DFT results

| Formula | Symmetry | System | Theory | Remark | Ionization potential [eV] | measured |
|---|---|---|---|---|---|---|
| (001) Al1 F5 V1 surface | Immm, no. 71 | 3.8 Å thick film | PBEsol+U | - | 8.24 | - |
| (010) As2 Ba1 Ca1 Cd1 surface | Cmc21, no. 36 | 8.8 Å thick film | DFT (PBEsol) | - | 2.52 | - |
| (110) Pb3 S4 Se1 Sn2 surface | I4mm, no. 107 | 11.7 Å thick film | r2SCAN meta-GGA | - | 4.04 | - |
| (001) O1 Zn1 surface | Pbca, no. 61 | 8.4 Å thick film | optB88-vdW | - | 6.07 | O1 Zn1 (P63mc): ionisation energy 7.82 eV (photoemission threshold) |
| (001) Bi1 F1 O2 Pb1 surface | P21/m, no. 11 | 14.4 Å thick film | HISS | - | 5.50 | - |
| (010) As1 Ga2 In1 Sb2 surface | Cm, no. 8 | 6.5 Å thick film | DFT-LDA | - | 4.83 | - |
| AuInTe2 | I-42m | (001) surface, 20.7 Å film | optPBE-vdW | doubtful: the cell may not be fully relaxed | 5.71 | - |
| InAlSbAs | P3m1 | (11-20) surface, 8.6 Å film | DFT (PBEsol) | - | 5.08 | - |
| S1 Sb2 Se1 Te1 | C2/m, no. 12 | nanosheet, 3 layers thick | HISS | - | 5.17 | - |
| (11-20) Br3 Li1 Sn1 surface | R3c, no. 161 | 10.8 Å thick film | HSE06 hybrid DFT | - | 6.82 | - |
| KLaS2 | R-3m | (11-20) surface, 12.7 Å film | r2SCAN+D3(BJ) | - | 4.57 | - |
| (100) Ag2 Hg1 Se4 Si1 surface | I-42m, no. 121 | 5.8 Å thick film | DFT (PBEsol) | - | 5.64 | - |